Simulation summary

DFT-PBEsol gives the (11-20) facet of rhombohedral NiSe (9.8 Å thick) a work function φ of 5.00 eV.
DFT-PBEsol predicts that the (010) facet of orthorhombic TaMo5 (Cmmm, #65) (20.2 Å thick) has a work function φ of 4.60 eV.
As measured, Co (fcc, Fm-3m) has a work function of 5 eV. DFT-PBEsol predicts that the (111) facet of beta-Co (16.0 Å thick) has a work function φ of 5.17 eV.
DFT-PBEsol predicts that the (100) surface of TaNi3 (Pmmn) (6.4 Å film) has a work function φ of 4.68 eV.
DFT-PBEsol predicts that the (10-10) facet of rhombohedral NiFe (R-3m, #166) (5.8 Å thick) has a work function φ of 4.65 eV.
DFT-PBEsol gives the (110) surface of YInN2 (P4/mmm) (9.5 Å film) a work function φ of 3.72 eV.
DFT-r2SCAN predicts that the (11-20) facet of rhombohedral WSiC2 (R3m, #160) (7.8 Å thick) has a work function φ of 4.63 eV.
r²SCAN+rVV10 gives the (001) surface of HfTi4N5 (Immm) (15.1 Å film) a work function φ of 3.03 eV.
DFT-PBEsol predicts that the (101) facet of tetragonal RuSn2 (I4/mcm, #140) (10.6 Å thick) has a work function φ of 4.49 eV.
DFT-PBE predicts that the (11-20) facet of rhombohedral Li2MgSnGe2 (R3m, #160) (9.0 Å thick) (remark: doubtful) has a work function φ of 3.87 eV.
PBEsol+D3(BJ)+SOC predicts that the (11-20) surface of LiGeSi (R3m) (5.8 Å film) has a work function φ of 4.05 eV.
DFT-r2SCAN predicts that the (110) facet of monoclinic Nb4V2C3 (C2/m, #12) (6.0 Å thick) has a work function φ of 3.15 eV.
DFT-PBE predicts that the (11-20) facet of trigonal PdPtTe2 (P-3m1, #164) (4.2 Å thick) has a work function φ of 4.19 eV.
AM05 gives the (100) surface of Hf6CN5 (C2/m) (20.3 Å film) a work function φ of 2.02 eV.
DFT-r2SCAN predicts that the (11-20) facet of hexagonal VMoN2 (P-6m2, #187) (6.9 Å thick) has a work function φ of 3.83 eV.
DFT (LDA) predicts that the (010) facet of lautite (CuAsS) (Pnma, #62) (7.7 Å thick) has a work function φ of 5.13 eV.